Simulation summary

We ran rev-vdW-DF2 on adsorbed RhO(acac) on the rhodium (211) surface (acac: acetylacetonate) and found that its shortest bond from adsorbate Rh to surface Rh is 2.59 Å, its shortest bond from adsorbate C to surface Rh is 2.19 Å, its shortest bond from adsorbate O to surface Rh is 1.99 Å, its longest C-C bond length within the adsorbate is 1.51 Å, its longest C-O bond length within the adsorbate is 1.32 Å and its longest Rh-O bond length within the adsorbate is 2.14 Å.